First-principles data

Hg4 S3 Se5 Zn4 (P1, #1) was studied in r²SCAN+D4 (remark: doubtful: it includes the strain energy of another functional's geometry), where its energy of mixing ΔE_mix (reference states: HgZnS2 and HgZnSe2, both in space group Pna21) equals 1.638 meV per atom.